We ran DFT-r2SCAN on Mn2FeTaO6 (space group R3) and found that its enthalpy of formation is -2.29 eV per atom.
We ran DFT-r2SCAN on Rh2TaSbO8 (space group Imm2) and found that its enthalpy of formation is -1.69 eV per atom.
We ran DFT-r2SCAN on NaZnN (space group P63mc) and found that its enthalpy of formation is -0.09 eV per atom.
When ReAlSi (space group P4/mmm) is calculated with DFT-r2SCAN, the enthalpy of formation is -0.45 eV per atom.